Calculated properties

Zr₄TeO₁₁ (P1̄, #2); DFT-HSE06; calculated electronic band gap 4.11 eV